Simulation summary

| crystal | case | theory | remark | result |
|---|---|---|---|---|
| aqueous equilibrium HS⁻ ⇌ S²⁻ + H⁺ | ligand, in any protonation state: sulfide | ωB97M-V/SMD//B3LYP-D4 with no outer waters and a literature proton hydration energy | this method missed its lab check; the method's mean absolute error on like measurements is 3.0 log units | dissociation constant (pKa, 25 °C) 39.9; standard Gibbs free energy change for the reaction at 25 °C 227.7 kJ/mol |
| gas-phase abstraction from In(CH3)3 by OH to form In(CH2)(CH3)2 and H2O | - | ωB97X-D3(BJ) | - | Hirshfeld charge q(In) in the first product 0.58 e; r(O–H) for the bond formed in the second product 0.96 Å; MBO of the newly formed O–H bond in product 2 1.00; Hirshfeld partial charge q(O) in the second product -0.33 e |